Computed values

* Sr$_{3}$P$_{2}$ in I$\bar{4}$2d: strained cells' levels (r2SCAN, without spin-orbit coupling) holes' deformation potential 1.9 eV
* ZnSbO$_{2}$Cl in P2$_{1}$/m: strained cells' levels (r2SCAN, without spin-orbit coupling) holes' deformation potential 1.9 eV
* Th$_{3}$PN$_{3}$ in R$\bar{3}$: strained cells' levels (r2SCAN, without spin-orbit coupling) holes' deformation potential 3.2 eV
* Mg$_{6}$Se$_{5}$S in C2/m: strained cells' levels (r2SCAN, without spin-orbit coupling) holes' deformation potential 2.8 eV
* chalcopyrite AgAlSe2 in I-42d: strained cells' levels (r2SCAN, without spin-orbit coupling) holes' deformation potential 1.5 eV
* Na$_{6}$WP$_{4}$ in P6$_{3}$mc: strained cells' levels (r2SCAN, without spin-orbit coupling) holes' deformation potential 1.8 eV
* KSb$_{2}$Se$_{4}$ in P$\bar{1}$: strained cells' levels (r2SCAN, without spin-orbit coupling) holes' deformation potential 1.4 eV
* SrSbO2Cl in Cmcm: strained cells' levels (r2SCAN, without spin-orbit coupling) holes' deformation potential 0.9 eV